At the DFT-HSE06 level, Mg3P2 [P-3m1] shows a formation energy of -0.75 eV/atom. In the lab, Mg3P2 (Ia-3) shows a formation enthalpy of -464.6 kJ/mol (298 K, relative to white phosphorus). According to DFT-r2SCAN, CaPt3O6 [Immm] has a formation energy of -1.12 eV/atom. According to DFT-PBEsol, ScO [P63/mmc] has a formation energy of -3.07 eV/atom. At the r2SCAN+U level, Gd7Mo7O30 [R-3] shows a formation energy of -2.77 eV/atom. According to r2SCAN+rVV10, TaOBr3 [C2/m] has a formation energy of -1.65 eV/atom. At the DFT-r2SCAN level, Heusler Ru2TaGa shows a formation energy of -0.66 eV/atom. According to DFT-r2SCAN, TiIrBi [F-43m] has a formation energy of -0.56 eV/atom. According to DFT-r2SCAN, Sn2Se3 [R-3] has a formation energy of -0.33 eV/atom. At the r2SCAN+rVV10 level, Rb2CdCl4 [I4/mmm] shows a formation energy of -1.94 eV/atom. At the DFT-r2SCAN level, Li2LuScCO2 [P21/m] shows a formation energy of -2.01 eV/atom. At the DFT-r2SCAN level, Ta2ReB2 [P4/mbm] shows a formation energy of -0.77 eV/atom. According to DFT-r2SCAN, Sc6SeS5 [P-3m1] has a formation energy of -2.06 eV/atom.